DFT results

PBEsol on HSE06 geometries gives a nearest-neighbor S_As–V_Ga pair in gallium arsenide GaAs (charge 0, spin 1, about Cs symmetry, nucleus: Ga with 4 As at 2.44 to 2.47 Å, 2.44 Å from the atom with the most spin, mean of 2 alike) (remark: the ground state is unsure; the isotropic part lacks core polarization) a gallium-69 contact hyperfine constant of -10.5 MHz and an axial hyperfine coupling constant b of ⁶⁹Ga (with A∥ = a + 2b) of 1.71 MHz. r²SCAN gives Nb on Ge's site in diamond-cubic Ge (space group Fd-3m) (neutral, 1 unpaired electron, Nb relaxed off the site, like an interstitial beside a vacancy) (remark: rough, as its electronic state depends on the k-points) a 8th shortest Nb···Ge contact distance among Ge atoms adjacent to Nb or to its initial position of 3.06 Å, a radial force constant for the 8th shortest Nb–Ge contact (counting Ge atoms neighbouring Nb or its unrelaxed site) of 1.6 eV/Å², a 9th shortest Nb···Ge contact distance among Ge atoms adjacent to Nb or to its initial position of 3.07 Å, a radial force constant for the 9th shortest Nb–Ge contact (counting Ge atoms neighbouring Nb or its unrelaxed site) of 1.4 eV/Å², a 10th shortest Nb···Ge contact distance among Ge atoms adjacent to Nb or to its initial position of 4.43 Å and a radial force constant for the 10th shortest Nb–Ge contact (counting Ge atoms neighbouring Nb or its unrelaxed site) of 0.3 eV/Å².